Nb2AuAl3 [R-3m]
functional: HSE06
elastic stiffness coefficient c44: 115.0 GPa
ν_H: 0.219
longitudinal sound speed in the polycrystalline material: 6.320 km/s
S-wave velocity of the polycrystalline material: 3.792 km/s
Debye characteristic temperature from elastic data: 496.3 K

SnPb4S2Te3 [#107], (001)-plane biaxial strain: +1.6%
functional: PBEsol
remark: doubtful: the gap is so narrow that the bands may be crossed or inverted
computed smallest direct gap: 0.085 eV